When the reaction Si-C + HF → Si-F + H-C of one molecule with one Si-C bond in hydrogenated a-SiC containing 42 atom % H (Si40C44H60 supercell) (one 1.9 Å bond, chosen for its low-lying saddle point, between the attacked Si (bonded to 4 C) and the leaving C (bonded to 4 Si, at 84°, 104° and 136° to the bond)) is calculated with r²SCAN on r²SCAN+rVV10 geometries (remark: the same calculation in r2SCAN+rVV10 missed its lab check on reaction energies; the glass is a bond-switching model), the E(product) − E(empty glass) − E(free molecule) is -1.01 eV.
When C2H2* → 2 CH* on Rh(111) is calculated with rev-vdW-DF2 (remark: not checked against measurements), the reaction energy for separately adsorbed reactants and products is -0.46 eV.
When the etch step (*Ge)2(*GeH)Ge(OH) + HCl(g) → (*Ge)2(*GeH)GeCl + H2O(g) (HCl replacing OH) on germanium (100)-(2×1) surface whose dimers each carry one OH and one H, with OH always on the same side of the row (at the Ge that starts bonded to O at 1.80, Ge at 2.44, Ge at 2.45 and Ge at 2.52 Å, whose 1.80 Å bond breaks, 1.28 nm² cell) is calculated with HSE06-D3(BJ)//r²SCAN+rVV10 with a ωB97M-V cluster correction (remark: not checked against measurements), the ΔE (separated reactants → separated products) is -0.62 eV, the energy of the adsorbed products relative to the separated reactants is -1.21 eV and the desorption energy of the gas-phase product is 0.58 eV.
When the reaction CH3CNHCH3* → CH3CNHCH2* + H* on Ru(0001) is calculated with RPBE//rev-vdW-DF2 (remark: not checked against measurements), the reaction energy for separately adsorbed reactants and products is 0.17 eV.
We ran r²SCAN+rVV10//rev-vdW-DF2 on the reaction SiHI2* → SiI2* + H* on Si-terminated TiSi(210) (axes b < c < a) (remark: not checked against measurements; a bond is so stretched that an adsorbate may be little more than its pieces) and found that its reaction energy for separately adsorbed reactants and products is 0.05 eV.
When the reaction SiBrCH3* → SiCH3* + Br* on Si-terminated tetragonal MoSi2(112) is calculated with rev-vdW-DF2 (remark: not checked against measurements; the surface itself rearranges), the reaction energy for separately adsorbed reactants and products is -0.31 eV.
When the reaction SiClI3* → SiClI2* + I* on Co/Si-terminated CoSi(100) is calculated with rev-vdW-DF2 (remark: not checked against measurements; an adsorbate has partly split), the reaction energy for separately adsorbed reactants and products is -0.57 eV.
We ran RPBE//rev-vdW-DF2 on cyclo[CH(SiI2)CHCHCHCH]* -> (Cp)* + SiI2* on Ni/Si-terminated NiSi(111) (remark: not checked against measurements; the surface itself rearranges; a bond is so stretched that an adsorbate may be little more than its pieces) and found that its reaction energy for separately adsorbed reactants and products is -0.48 eV.
We ran rev-vdW-DF2 on the reaction CHCC* → CCC* + H* on Si-terminated TaSi2(10-12) (remark: not checked against measurements; the surface itself rearranges) and found that its reaction energy for separately adsorbed reactants and products is 0.33 eV.
We ran ωB97M-V//r²SCAN+rVV10 on the reaction [C8H17O3P]H* + RuO4 → [C8H17O3P]ORuO2(OH)* at a full inhibitor layer of octylphosphonic acid (bound by OctPO3H2 + OH* → PC8H18O3* + H2O; 0.7 per nm²) on methylated a-SiO2 representing SiOCH, with surface densities of 2.8 nm⁻² for Si-CH3 and 1.4 nm⁻² for OH (in-plane cell area 1.45 nm²) (remark: not checked against measurements; one patch of a glass that a learned potential made; the slab may have a lower form) and found that its reaction energy with the products still adsorbed, referenced to the separated reactants is -2.71 eV.
We ran PBE0-D3(BJ) on r²SCAN+rVV10 geometries on the reaction Si-C + NH3 → Si-NH2 + H-C of one molecule with one Si-C bond in hybrid organosilica glass (SiCOH) with CH2 substituted for one in four bridging oxygens (simulation cell Si32C16O48H32) (minimum encountered when sampling such bonds) (remark: the same calculation in r2SCAN+rVV10 missed its lab check on reaction energies; the glass is a bond-switching model) and found that its E(product) − E(empty glass) − E(free molecule) is -0.67 eV.
We ran r²SCAN+rVV10//rev-vdW-DF2 on RhH(PF3)3* -> Rh(PF3)3* + H* on RhSi(011) with the MnP structure, Si-terminated, in the b < a < c setting (remark: this method puts whole depositions too far uphill) and found that its reaction energy for separately adsorbed reactants and products is -0.38 eV.
When the reaction Si-Si + HF → Si-F + H-Si of one molecule with one Si-Si bond in Si-rich a-SiN:H with 13 at.% H (Si52N56H16 model) (at a 2.33 Å bond chosen as representative, where the Si under attack is bound to 3 N and 1 Si and the departing Si to 2 N and 2 Si, the latter's back bonds at 102°, 111° and 134° to the bond) is calculated with PBE0-D3(BJ) on r²SCAN+rVV10 geometries (remark: the same calculation in r2SCAN+rVV10 missed its lab check on reaction energies; the glass is a bond-switching model), the E(product) − E(empty glass) − E(free molecule) is -1.01 eV.
When the bond scission of adsorbed CCHCHO that gives CCHCO* and H* on copper (111) is calculated with RPBE//rev-vdW-DF2 (remark: not checked against measurements), the reaction energy for separately adsorbed reactants and products is 0.63 eV.
We ran r²SCAN+rVV10//rev-vdW-DF2 on H2* → 2 H* on H-precovered Mo(321) (13.5 H/nm²) (slab cell with a surface area of 1.11 nm²) (remark: not checked against measurements) and found that its reaction energy for separately adsorbed reactants and products is -0.74 eV.
When the bond scission of adsorbed CF3 that gives CF2* and F* on cobalt (0001) is calculated with r²SCAN+rVV10//rev-vdW-DF2 (remark: not checked against measurements), the reaction energy for separately adsorbed reactants and products is -0.90 eV.